First-principles data

[SevenNet-l3i5 (machine-learned potential)] LaSc4P4As in Imm2: shear modulus (Hill average) = 35.55 GPa, Young's modulus (Hill average) = 93.81 GPa, highest zone-centre vibration of the computed cell = 325.1 cm⁻¹, energy of mixing from La5P4As and Sc5P4As in the Immm structure = 60.54 meV/atom, Poisson's ratio (Hill average) = 0.320, longitudinal speed of sound in a polycrystal = 5.707 km/s
[rVV10] Sb2STeSe in P2/m: shear modulus (Hill average) = 21.18 GPa, Young's modulus (Hill average) = 53.41 GPa, highest zone-centre vibration of the computed cell = 194.2 cm⁻¹, energy of mixing from Sb2STe2 and Sb2SSe2 in the R-3m structure = 2.403 meV/atom, Poisson's ratio (Hill average) = 0.261
[PET-OMAD-S (machine-learned potential)] titanium silver boride (TiAgB) in Cmcm: shear modulus (Hill average) = 91.64 GPa, Young's modulus (Hill average) = 230.4 GPa, Poisson's ratio (Hill average) = 0.257, longitudinal speed of sound in a polycrystal = 6.121 km/s, transverse speed of sound in a polycrystal = 3.500 km/s, elastic Debye temperature = 501.3 K
[PBEsol] BaTiAs2O8 in P-3: shear modulus (Hill average) = 30.14 GPa, Young's modulus (Hill average) = 72.86 GPa, elastic constant C11 = 84.59 GPa, elastic constant C12 = 8.18 GPa, elastic constant C13 = 30.94 GPa
[PET-OMAD-S (machine-learned potential)] B5N3Sb2 in Imm2: shear modulus (Hill average) = 33.37 GPa, Young's modulus (Hill average) = 88.04 GPa, Poisson's ratio (Hill average) = 0.319, longitudinal speed of sound in a polycrystal = 4.945 km/s, transverse speed of sound in a polycrystal = 2.548 km/s, elastic Debye temperature = 382.3 K
[SevenNet-l3i5 (machine-learned potential)] Ba3SrAu4Sn2 in C2: shear modulus (Hill average) = 10.89 GPa, Young's modulus (Hill average) = 29.70 GPa, highest zone-centre vibration of the computed cell = 96.43 cm⁻¹, energy of mixing from Ba2Au2Sn and Sr2Au2Sn in the Immm structure = 3.429 meV/atom, Poisson's ratio (Hill average) = 0.363, longitudinal speed of sound in a polycrystal = 2.507 km/s
[PET-MAD-S 1.6 (machine-learned potential)] ZnSiAsSb in Cc: shear modulus (Hill average) = 37.53 GPa, Young's modulus (Hill average) = 93.20 GPa, Poisson's ratio (Hill average) = 0.242, longitudinal speed of sound in a polycrystal = 4.720 km/s, transverse speed of sound in a polycrystal = 2.754 km/s, elastic Debye temperature = 313.8 K
[SevenNet-0 (machine-learned potential)] TlSiO3 in P-31m: shear modulus (Hill average) = 22.81 GPa, Young's modulus (Hill average) = 61.76 GPa, elastic constant C11 = 114.8 GPa, elastic constant C12 = 52.42 GPa, elastic constant C13 = 48.65 GPa, elastic constant C33 = 106.2 GPa
[PET-OMat-S (machine-learned potential)] LiNbPtHg in F-43m: shear modulus (Hill average) = 43.36 GPa, Young's modulus (Hill average) = 118.0 GPa, elastic constant C11 = 164.0 GPa, elastic constant C12 = 129.0 GPa, elastic constant C44 = 78.29 GPa, Poisson's ratio (Hill average) = 0.360
[PET-MAD-S 1.6+D3(BJ) (machine-learned potential)] cesium rubidium chloride (CsRbCl2) in P4/mmm: shear modulus (Hill average) = 11.14 GPa, Young's modulus (Hill average) = 28.06 GPa, elastic constant C11 = 41.54 GPa, elastic constant C12 = 8.63 GPa, elastic constant C13 = 8.15 GPa, elastic constant C33 = 41.92 GPa
[PET-MAD-S 1.6 (machine-learned potential)] HfWCS in P-6m2: shear modulus (Hill average) = 83.38 GPa, Young's modulus (Hill average) = 215.2 GPa, elastic constant C11 = 270.7 GPa, elastic constant C12 = 140.0 GPa, elastic constant C13 = 114.0 GPa, elastic constant C33 = 267.2 GPa
[rVV10] BeZnIBr3 in P1: shear modulus (Hill average) = 5.49 GPa, Young's modulus (Hill average) = 14.33 GPa, highest zone-centre vibration of the computed cell = 455.6 cm⁻¹, energy of mixing from BeZnI4 and BeZnBr4 in the I222 structure = 3.425 meV/atom, Poisson's ratio (Hill average) = 0.305